With r²SCAN+U, we obtain for YCoMnO5 (C2/c) a theoretical density of 5.28 g cm⁻³ and a formation energy with respect to competing phases of 13 meV atom⁻¹.
With r²SCAN+U, we obtain for NiSr4O5 (#12) (non-spin-polarized) a theoretical density of 5.31 g cm⁻³.
Calculations on AlBO3 (#33) with r2SCAN yield a theoretical density of 3.50 g cm⁻³, a formation energy with respect to competing phases of 74 meV atom⁻¹ and a cohesive energy of 6.55 eV per atom.
Calculations on Al4Mo3B2 (#63) with r2SCAN yield a theoretical density of 5.99 g cm⁻³, a formation energy with respect to competing phases of 168 meV atom⁻¹, a cohesive energy of 5.13 eV per atom and an electronic density of states at the Fermi level N(EF) of 0.38 per eV per atom.